Relaxed structures from a DFT study of S on As's site in Al2SbAs (P-4m2)

They can include metastable forms and reference structures, such as a clean host or a free molecule. Learned potentials proposed many of the starting structures, and made any amorphous part.

A periodic cell (Al24As11SSb12, charge +1), relaxed in r2SCAN+rVV10 with forces of up to 0.14 eV/Å left:
48
Lattice="-4.1789 -8.3578 -5.9181 4.1789 -8.3578 5.9181 -8.3578 4.1789 5.9181" pbc="T T T"
As -6.254 -6.257 -2.936
Al -2.085 -12.544 -1.586
Al -6.281 -8.371 -1.617
Al -2.093 -8.382 -1.605
Al -6.288 -4.151 -1.594
Al -2.093 -4.17 -1.609
Sb -4.186 -8.341 -0.029
Sb -12.51 -4.179 0.015
Sb -8.381 -4.175 0.023
Sb -4.184 -4.206 -0.019
Al -0.009 -14.62 1.598
Al -4.17 -10.441 1.575
Al -0.014 -10.427 1.593
Al -8.351 -6.281 1.587
Al -4.176 -6.278 1.599
Al -0.008 -6.274 1.611
Al -8.373 -2.086 1.606
Al -4.189 -2.099 1.572
Al -0.026 -2.108 1.581
As -6.26 -10.438 2.943
As -10.451 -6.273 2.935
As -2.106 -2.102 2.948
As -2.095 -10.436 2.957
As -6.267 -6.275 2.953
As -2.098 -6.28 2.97
S -10.442 -2.088 2.952
As -6.286 -2.1 2.961
Al -6.26 -12.527 4.297
Al -6.263 -8.361 4.308
Al -2.097 -8.366 4.335
Al 2.094 -8.355 4.334
Al -6.255 -4.192 4.311
Al -2.09 -4.184 4.315
Al -6.254 0.002 4.304
Sb -8.333 -8.35 5.937
Sb -4.197 -8.354 5.941
Sb 0 -8.355 5.922
Sb -8.351 -4.158 5.895
Sb -4.174 -4.176 5.916
Sb 0 -4.179 5.915
Sb -8.352 -0.027 5.894
Sb -4.177 -0.008 5.913
Al -4.161 -6.255 7.513
Al 0.017 -6.263 7.508
Al -4.179 -2.091 7.511
As -6.262 -6.271 8.86
As -2.073 -6.266 8.875
As -6.263 -2.093 8.88

A periodic cell (Al24As11SSb12, charge -1), relaxed in r2SCAN+rVV10:
48
Lattice="-4.1789 -8.3578 -5.9181 4.1789 -8.3578 5.9181 -8.3578 4.1789 5.9181" pbc="T T T"
Sb -4.177 -8.343 -5.9
As -6.287 -6.263 -2.936
Al -2.111 -8.374 -1.687
Al -2.11 -4.165 -1.684
Al -2.089 -12.553 -1.609
Al -6.272 -8.371 -1.614
Al -6.292 -4.158 -1.591
Sb 0.004 -12.55 0.02
Sb -4.163 -8.341 -0.03
Sb -0.044 -8.337 -0.042
Sb -8.396 -4.162 0.011
Sb -4.167 -4.2 -0.031
Sb -0.043 -4.207 -0.038
Al -0.024 -14.626 1.638
Al -4.179 -10.437 1.576
Al -0.035 -10.426 1.575
Al -8.363 -6.275 1.581
Al -4.18 -6.271 1.598
Al -0.022 -6.274 1.596
Al -8.368 -2.085 1.628
Al -4.167 -2.104 1.577
Al -0.015 -2.112 1.571
As -6.283 -10.438 2.931
As 2.069 -10.428 2.932
As -10.45 -6.29 2.93
As -6.281 -6.269 2.946
As 2.08 -6.267 2.95
S -10.452 -2.093 2.942
As -6.276 -2.099 2.946
As -2.085 -2.1 2.946
As -2.104 -10.442 2.954
As -2.101 -6.278 2.969
Al -6.291 -12.524 4.294
Al -6.286 -8.362 4.301
Al -2.101 -8.37 4.33
Al 2.087 -8.341 4.308
Al -6.282 -4.184 4.306
Al -2.087 -4.18 4.31
Al -6.286 -0.005 4.301
Sb -4.21 -8.366 5.931
Sb 0.001 -8.357 5.92
Sb -4.187 -4.18 5.903
Sb 0.002 -4.184 5.919
Sb -4.189 -0.004 5.899
Al -4.198 -6.261 7.508
Al -0.018 -6.27 7.523
Al -4.2 -2.09 7.5
As -2.117 -6.269 8.872

A periodic cell (Al24As11SSb12, atomic moments summing to 0.2 μB), relaxed in r2SCAN+rVV10:
48
Lattice="-4.1789 -8.3578 -5.9181 4.1789 -8.3578 5.9181 -8.3578 4.1789 5.9181" pbc="T T T"
As -6.267 -6.261 -2.934
Al -2.08 -12.549 -1.594
Al -6.272 -8.37 -1.611
Al -2.093 -8.381 -1.644
Al -6.282 -4.155 -1.591
Al -2.092 -4.165 -1.645
Sb -4.174 -12.539 0.001
Sb -4.169 -8.341 -0.026
Sb -12.516 -4.173 0.024
Sb -8.38 -4.17 0.02
Sb -4.169 -4.202 -0.022
Al -0.011 -14.623 1.624
Al -4.17 -10.439 1.577
Al -0.014 -10.426 1.592
Al -8.352 -6.278 1.588
Al -4.175 -6.273 1.6
Al -0.004 -6.273 1.609
Al -8.366 -2.086 1.621
Al -4.177 -2.101 1.578
Al -0.014 -2.11 1.584
As -6.265 -10.439 2.94
As -10.442 -6.285 2.938
As -2.092 -2.099 2.949
As -2.094 -10.439 2.956
As -6.269 -6.274 2.954
As -2.094 -6.278 2.971
S -10.442 -2.09 2.955
As -6.277 -2.099 2.959
Al -6.269 -12.526 4.301
Al -6.269 -8.362 4.31
Al -2.092 -8.368 4.334
Al 2.099 -8.349 4.324
Al -6.264 -4.189 4.314
Al -2.085 -4.181 4.315
Al -6.264 0 4.308
Sb -8.338 -8.359 5.944
Sb -4.196 -8.361 5.939
Sb 0.008 -8.358 5.923
Sb -8.371 -4.159 5.893
Sb -4.175 -4.176 5.913
Sb -8.37 -0.026 5.893
Sb -4.177 -0.006 5.911
Al -4.172 -6.258 7.512
Al 0.005 -6.267 7.515
Al -4.184 -2.09 7.51
As -6.264 -6.259 8.86
As -2.089 -6.266 8.876
As -6.262 -2.091 8.881

A periodic cell (Al48As23SSb24, atomic moments summing to 0.2 μB), relaxed in r2SCAN+rVV10:
96
Lattice="0 8.3578 11.8363 8.3578 -12.5367 0 8.3578 12.5367 0" pbc="T T T"
Sb 8.375 -8.352 0.032
Sb 0.011 0.003 0.021
Sb 4.159 -0.005 0.016
Sb 8.355 -0.001 0.001
Sb 4.157 4.182 0.025
Sb 8.356 4.186 0.012
Sb 12.535 4.185 0.007
Al 8.352 -10.447 1.607
Al 8.349 -6.244 1.6
Al 4.183 -2.107 1.598
Al 8.363 -2.088 1.594
Al 12.532 -2.088 1.596
Al 4.175 2.087 1.606
Al 8.35 2.088 1.589
Al 12.534 2.089 1.587
Al 4.182 6.289 1.599
Al 8.363 6.273 1.601
Al 12.531 6.271 1.6
Al 8.349 10.43 1.594
As 10.443 10.431 2.947
As 6.262 -6.264 2.965
As 10.444 -6.254 2.95
As 6.271 -2.093 2.958
As 10.446 -2.084 2.961
S 2.094 2.089 2.965
As 6.252 2.091 2.978
As 10.441 2.09 2.963
As 14.63 2.088 2.975
As 6.269 6.273 2.96
As 10.447 6.266 2.969
As 6.263 10.445 2.96
Al 6.268 -4.177 4.325
Al 10.447 -4.169 4.318
Al 2.093 -0.031 4.289
Al 6.279 -0.012 4.322
Al 10.445 0 4.315
Al 14.611 -0.011 4.327
Al 2.093 4.203 4.289
Al 6.278 4.19 4.327
Al 10.446 4.178 4.32
Al 14.611 4.188 4.326
Al 6.268 8.358 4.324
Al 10.447 8.35 4.325
Sb 8.359 -4.178 5.914
Sb 4.174 0.02 5.897
Sb 8.361 0 5.923
Sb 12.523 0.002 5.925
Sb 0.005 4.165 5.899
Sb 4.171 4.156 5.904
Sb 8.359 4.187 5.932
Sb 12.528 4.188 5.931
Sb 4.173 8.354 5.912
Sb 8.355 8.364 5.918
Sb 12.536 8.363 5.918
Sb 8.363 12.552 5.896
Al 8.371 -6.267 7.501
Al 8.357 -2.093 7.51
Al 4.18 2.083 7.528
Al 8.359 2.088 7.515
Al 12.532 2.09 7.516
Al 4.163 6.265 7.498
Al 8.348 6.283 7.523
Al 12.542 6.282 7.524
Al 4.176 10.44 7.507
Al 8.367 10.452 7.505
Al 12.525 10.454 7.502
Al 8.354 14.621 7.522
As 6.264 -2.079 8.866
As 10.445 -2.088 8.877
As 6.275 2.08 8.89
As 10.444 2.092 8.887
As 2.087 6.26 8.885
As 6.244 6.272 8.878
As 10.445 6.271 8.88
As 14.644 6.268 8.881
As 6.267 10.457 8.866
As 10.446 10.455 8.879
As 6.258 14.615 8.887
As 10.443 14.622 8.884
Al 10.444 -0.002 10.236
Al 2.089 4.173 10.244
Al 6.265 4.179 10.232
Al 10.447 4.184 10.242
Al 14.626 4.176 10.233
Al 2.085 8.359 10.229
Al 6.268 8.373 10.237
Al 10.445 8.362 10.235
Al 14.628 8.371 10.235
Al 10.445 12.534 10.247
Al 6.272 -0.013 10.253
Al 6.269 12.523 10.253
Sb 4.18 4.174 11.834
Sb 8.351 4.187 11.83
Sb 12.537 4.187 11.834
Sb 12.535 8.353 11.834
Sb 8.351 16.709 11.831

A periodic cell (Al48As23SSb24, charge +1), relaxed in r2SCAN+rVV10:
96
Lattice="0 8.3578 11.8363 8.3578 -12.5367 0 8.3578 12.5367 0" pbc="T T T"
Sb 8.378 -8.352 0.017
Sb 4.177 -4.18 -0.001
Sb 0.013 -0.004 0.009
Sb 4.162 -0.003 0.007
Sb 4.159 4.182 0.019
Sb 8.359 4.187 0.009
Sb 12.536 4.184 0.006
Al 8.346 -10.448 1.589
Al 8.347 -6.256 1.599
Al 4.191 -2.097 1.596
Al 8.362 -2.092 1.592
Al 12.532 -2.093 1.593
Al 4.183 2.087 1.593
Al 8.352 2.089 1.589
Al 12.54 2.087 1.587
Al 4.19 6.28 1.599
Al 8.363 6.277 1.601
Al 12.532 6.274 1.6
Al 8.345 10.439 1.595
As 10.447 -6.291 2.947
As 10.447 10.47 2.943
As 6.263 -6.265 2.961
As 6.273 -2.091 2.957
As 10.447 -2.099 2.958
S 2.091 2.091 2.959
As 6.248 2.091 2.972
As 10.446 2.091 2.959
As 14.642 2.09 2.972
As 6.272 6.271 2.961
As 10.447 6.28 2.966
As 6.262 10.445 2.956
Al 6.268 -4.177 4.322
Al 10.445 -4.189 4.325
Al 2.087 -0.013 4.332
Al 6.278 -0.01 4.319
Al 10.447 -0.005 4.317
Al 14.611 -0.01 4.319
Al 2.09 4.186 4.334
Al 6.281 4.189 4.323
Al 10.446 4.185 4.325
Al 14.614 4.189 4.322
Al 6.269 8.359 4.322
Al 10.445 8.371 4.33
Sb 8.356 -4.181 5.914
Sb 4.183 0.02 5.902
Sb 8.361 0 5.916
Sb 12.531 0.001 5.918
Sb 4.186 4.156 5.909
Sb 8.36 4.185 5.927
Sb 12.535 4.184 5.924
Sb 4.179 8.355 5.909
Sb 8.355 8.361 5.917
Sb 12.539 8.361 5.914
Sb 8.349 12.556 5.903
Sb 8.352 16.694 5.908
Al 8.368 -6.268 7.505
Al 8.358 -2.09 7.508
Al 4.183 2.084 7.534
Al 8.358 2.088 7.513
Al 12.536 2.09 7.514
Al 4.17 6.269 7.503
Al 8.354 6.278 7.521
Al 12.539 6.277 7.519
Al 4.179 10.444 7.507
Al 8.368 10.451 7.505
Al 12.527 10.45 7.504
Al 8.353 14.622 7.532
As 6.265 -2.08 8.867
As 10.447 -2.087 8.872
As 6.277 2.082 8.89
As 10.447 2.089 8.876
As 2.09 6.264 8.875
As 6.253 6.27 8.88
As 10.447 6.27 8.878
As 14.638 6.269 8.877
As 6.269 10.457 8.868
As 10.447 10.456 8.875
As 6.259 14.617 8.89
As 10.446 14.625 8.883
Al 10.447 0 10.231
Al 2.088 4.179 10.244
Al 6.266 4.179 10.243
Al 10.447 4.179 10.239
Al 14.624 4.179 10.242
Al 2.087 8.36 10.226
Al 6.269 8.372 10.239
Al 10.446 8.362 10.234
Al 14.625 8.371 10.237
Al 10.446 12.536 10.247
Al 6.269 -0.011 10.255
Al 6.268 12.525 10.257
Sb 8.359 4.179 11.831
Sb 12.535 4.18 11.832
Sb 8.359 8.354 11.833
Sb 12.537 8.353 11.831
Sb 8.357 16.715 11.832

A periodic cell (Al24As11SSb12, charge +1), relaxed in HSE06 with forces of up to 0.12 eV/Å left:
48
Lattice="-4.1789 -8.3578 -5.9181 4.1789 -8.3578 5.9181 -8.3578 4.1789 5.9181" pbc="T T T"
As -6.254 -6.257 -2.935
Al -2.085 -12.544 -1.577
Al -6.282 -8.37 -1.607
Al -2.092 -8.381 -1.595
Al -6.287 -4.152 -1.584
Al -2.092 -4.17 -1.599
Sb -4.186 -8.341 -0.031
Sb -12.509 -4.179 0.015
Sb -8.381 -4.175 0.023
Sb -4.184 -4.205 -0.02
Al -0.01 -14.62 1.588
Al -4.169 -10.441 1.565
Al -0.015 -10.428 1.584
Al -8.351 -6.282 1.579
Al -4.176 -6.278 1.588
Al -0.009 -6.273 1.602
Al -8.373 -2.086 1.597
Al -4.188 -2.099 1.562
Al -0.026 -2.109 1.572
As -6.259 -10.439 2.943
As -10.451 -6.273 2.936
As -2.106 -2.102 2.95
As -2.095 -10.436 2.959
As -6.266 -6.275 2.953
As -2.098 -6.28 2.97
S -10.443 -2.088 2.952
As -6.285 -2.101 2.962
Al -6.259 -12.527 4.307
Al -6.263 -8.36 4.316
Al -2.098 -8.366 4.345
Al 2.095 -8.355 4.344
Al -6.253 -4.192 4.321
Al -2.09 -4.185 4.325
Al -6.255 0.002 4.313
Sb -4.2 -8.354 5.941
Sb 0 -8.356 5.92
Sb -8.333 -8.35 5.936
Sb -8.35 -4.159 5.894
Sb -4.174 -4.176 5.917
Sb 0.001 -4.179 5.913
Sb -8.352 -0.027 5.892
Sb -4.179 -0.008 5.913
Al -4.161 -6.255 7.505
Al 0.018 -6.263 7.497
Al -4.179 -2.091 7.502
As -6.263 -6.271 8.861
As -2.071 -6.265 8.875
As -6.264 -2.093 8.88

A periodic cell (Al24As11SSb12, net moment 1 μB), relaxed in HSE06:
48
Lattice="-4.1789 -8.3578 -5.9181 4.1789 -8.3578 5.9181 -8.3578 4.1789 5.9181" pbc="T T T"
As -6.268 -6.261 -2.934
Al -2.079 -12.549 -1.584
Al -6.273 -8.37 -1.601
Al -2.093 -8.381 -1.634
Al -6.282 -4.156 -1.581
Al -2.092 -4.166 -1.635
Sb -4.173 -12.538 -0.001
Sb -4.169 -8.341 -0.028
Sb -12.515 -4.173 0.024
Sb -8.381 -4.17 0.02
Sb -4.168 -4.202 -0.024
Al -0.012 -14.623 1.615
Al -4.169 -10.439 1.567
Al -0.015 -10.427 1.582
Al -8.352 -6.279 1.58
Al -4.174 -6.273 1.589
Al -0.005 -6.272 1.6
Al -8.366 -2.086 1.611
Al -4.176 -2.101 1.568
Al -0.014 -2.111 1.575
As -6.264 -10.44 2.94
As -10.443 -6.285 2.939
As -2.094 -10.439 2.958
As -6.267 -6.273 2.954
As -2.094 -6.278 2.972
S -10.443 -2.09 2.955
As -6.276 -2.1 2.959
As -2.092 -2.099 2.951
Al -6.268 -12.526 4.311
Al -6.269 -8.362 4.318
Al -2.093 -8.367 4.344
Al 2.1 -8.349 4.334
Al -6.263 -4.189 4.324
Al -2.085 -4.181 4.325
Al -6.265 0 4.317
Sb -8.337 -8.359 5.943
Sb -4.198 -8.361 5.938
Sb 0.008 -8.358 5.921
Sb -8.371 -4.16 5.892
Sb -4.176 -4.177 5.913
Sb -8.37 -0.026 5.892
Sb -4.179 -0.005 5.911
Al -4.172 -6.258 7.504
Al 0.005 -6.267 7.504
Al -4.184 -2.09 7.501
As -6.265 -6.258 8.861
As -2.087 -6.266 8.876
As -6.263 -2.091 8.882

A periodic cell (Al24As11SSb12, charge -1), relaxed in HSE06:
48
Lattice="-4.1789 -8.3578 -5.9181 4.1789 -8.3578 5.9181 -8.3578 4.1789 5.9181" pbc="T T T"
Sb -4.176 -8.343 -5.9
As -6.288 -6.264 -2.936
Al -2.11 -8.374 -1.677
Al -2.109 -4.165 -1.674
Al -2.088 -12.553 -1.599
Al -6.273 -8.371 -1.603
Al -6.292 -4.158 -1.581
Sb 0.004 -12.55 0.018
Sb -4.163 -8.341 -0.032
Sb -0.043 -8.338 -0.043
Sb -8.397 -4.162 0.012
Sb -4.167 -4.2 -0.032
Sb -0.042 -4.206 -0.039
Al -0.025 -14.625 1.628
Al -4.178 -10.438 1.566
Al -0.035 -10.427 1.565
Al -8.363 -6.275 1.573
Al -4.18 -6.271 1.587
Al -0.023 -6.273 1.586
Al -8.369 -2.085 1.619
Al -4.166 -2.104 1.567
Al -0.016 -2.112 1.562
As -6.283 -10.439 2.931
As 2.069 -10.428 2.933
As -10.45 -6.29 2.931
As -6.28 -6.269 2.946
S -10.453 -2.093 2.942
As -6.275 -2.1 2.946
As -2.085 -2.1 2.947
As -2.104 -10.442 2.955
As -2.101 -6.278 2.97
As 2.079 -6.267 2.95
Al -6.29 -12.524 4.304
Al -6.287 -8.361 4.309
Al -2.102 -8.37 4.341
Al 2.088 -8.34 4.318
Al -6.281 -4.184 4.316
Al -2.086 -4.181 4.32
Al -6.287 -0.005 4.309
Sb -4.212 -8.366 5.931
Sb 0.001 -8.357 5.918
Sb -4.187 -4.18 5.903
Sb 0.003 -4.184 5.917
Sb -4.191 -0.003 5.898
Al -4.198 -6.262 7.5
Al -0.017 -6.27 7.511
Al -4.2 -2.09 7.491
As -2.115 -6.268 8.872

A periodic cell (Al24As11SSb12, charge +1), relaxed in DD-RSH-CAM:
48
Lattice="-4.1789 -8.3578 -5.9181 4.1789 -8.3578 5.9181 -8.3578 4.1789 5.9181" pbc="T T T"
As -6.254 -6.257 -2.935
Al -2.085 -12.544 -1.579
Al -6.282 -8.37 -1.609
Al -2.092 -8.382 -1.597
Al -6.287 -4.152 -1.586
Al -2.092 -4.17 -1.601
Sb -4.186 -8.341 -0.031
Sb -12.509 -4.179 0.015
Sb -8.381 -4.175 0.023
Sb -4.183 -4.205 -0.02
Al -0.01 -14.62 1.59
Al -4.169 -10.441 1.567
Al -0.015 -10.428 1.586
Al -8.351 -6.282 1.581
Al -4.176 -6.278 1.59
Al -0.009 -6.273 1.603
Al -8.374 -2.086 1.598
Al -4.188 -2.099 1.564
Al -0.026 -2.109 1.574
As -6.259 -10.439 2.943
As -10.451 -6.273 2.936
As -2.106 -2.102 2.95
As -2.095 -10.436 2.959
As -6.266 -6.275 2.953
As -2.098 -6.28 2.971
S -10.443 -2.088 2.952
As -6.285 -2.101 2.961
Al -6.259 -12.527 4.305
Al -6.263 -8.361 4.314
Al -2.098 -8.366 4.344
Al 2.095 -8.355 4.343
Al -6.253 -4.192 4.319
Al -2.09 -4.185 4.323
Al -6.255 0.002 4.311
Sb -4.199 -8.354 5.941
Sb 0 -8.355 5.921
Sb -8.333 -8.35 5.936
Sb -8.35 -4.159 5.894
Sb -4.174 -4.176 5.917
Sb 0.001 -4.179 5.914
Sb -8.352 -0.027 5.893
Sb -4.179 -0.008 5.913
Al -4.162 -6.255 7.506
Al 0.018 -6.263 7.499
Al -4.179 -2.091 7.503
As -6.263 -6.271 8.861
As -2.072 -6.265 8.875
As -6.264 -2.093 8.88

A periodic cell (Al24As11SSb12, net moment 1 μB), relaxed in DD-RSH-CAM:
48
Lattice="-4.1789 -8.3578 -5.9181 4.1789 -8.3578 5.9181 -8.3578 4.1789 5.9181" pbc="T T T"
As -6.268 -6.261 -2.934
Al -2.079 -12.549 -1.586
Al -6.273 -8.37 -1.603
Al -2.093 -8.381 -1.636
Al -6.282 -4.156 -1.582
Al -2.092 -4.166 -1.637
Sb -4.173 -12.538 -0.001
Sb -4.168 -8.341 -0.028
Sb -12.515 -4.173 0.024
Sb -8.381 -4.17 0.021
Sb -4.168 -4.202 -0.024
Al -0.012 -14.623 1.616
Al -4.169 -10.439 1.568
Al -0.015 -10.427 1.584
Al -8.352 -6.279 1.582
Al -4.174 -6.273 1.591
Al -0.005 -6.272 1.601
Al -8.366 -2.086 1.613
Al -4.176 -2.101 1.57
Al -0.014 -2.111 1.577
As -6.264 -10.44 2.94
As -10.443 -6.285 2.939
As -2.094 -10.439 2.958
As -6.268 -6.274 2.954
As -2.094 -6.278 2.972
S -10.443 -2.09 2.955
As -6.276 -2.1 2.959
As -2.092 -2.099 2.951
Al -6.268 -12.526 4.309
Al -6.269 -8.362 4.317
Al -2.092 -8.368 4.343
Al 2.1 -8.349 4.332
Al -6.263 -4.189 4.322
Al -2.085 -4.181 4.323
Al -6.264 0 4.315
Sb -8.337 -8.359 5.943
Sb -4.198 -8.361 5.938
Sb 0.008 -8.358 5.921
Sb -8.371 -4.16 5.892
Sb -4.176 -4.177 5.914
Sb -8.37 -0.025 5.892
Sb -4.179 -0.006 5.911
Al -4.173 -6.258 7.506
Al 0.005 -6.267 7.506
Al -4.184 -2.09 7.503
As -6.265 -6.259 8.861
As -2.087 -6.266 8.876
As -6.263 -2.091 8.882

A periodic cell (Al24As11SSb12, charge -1), relaxed in DD-RSH-CAM:
48
Lattice="-4.1789 -8.3578 -5.9181 4.1789 -8.3578 5.9181 -8.3578 4.1789 5.9181" pbc="T T T"
Sb -4.176 -8.343 -5.9
As -6.288 -6.264 -2.936
Al -2.11 -8.374 -1.679
Al -2.109 -4.165 -1.676
Al -2.088 -12.553 -1.601
Al -6.273 -8.371 -1.605
Al -6.292 -4.158 -1.583
Sb 0.004 -12.55 0.019
Sb -4.163 -8.341 -0.032
Sb -0.043 -8.338 -0.043
Sb -8.397 -4.162 0.012
Sb -4.167 -4.2 -0.032
Sb -0.042 -4.206 -0.039
Al -0.025 -14.625 1.63
Al -4.178 -10.437 1.567
Al -0.035 -10.427 1.567
Al -8.363 -6.275 1.574
Al -4.18 -6.27 1.588
Al -0.023 -6.273 1.587
Al -8.369 -2.085 1.62
Al -4.167 -2.104 1.568
Al -0.016 -2.112 1.564
As -6.283 -10.439 2.931
As 2.069 -10.428 2.933
As -10.45 -6.29 2.931
As -6.28 -6.269 2.946
S -10.453 -2.093 2.942
As -6.275 -2.1 2.946
As -2.085 -2.1 2.947
As -2.104 -10.442 2.955
As -2.101 -6.278 2.97
As 2.079 -6.267 2.95
Al -6.29 -12.524 4.303
Al -6.287 -8.362 4.307
Al -2.102 -8.37 4.339
Al 2.088 -8.341 4.317
Al -6.281 -4.184 4.314
Al -2.086 -4.181 4.318
Al -6.287 -0.005 4.308
Sb -4.212 -8.366 5.931
Sb 0.002 -8.357 5.918
Sb -4.187 -4.18 5.903
Sb 0.003 -4.184 5.917
Sb -4.191 -0.003 5.899
Al -4.198 -6.262 7.502
Al -0.017 -6.27 7.513
Al -4.2 -2.09 7.493
As -2.115 -6.268 8.872
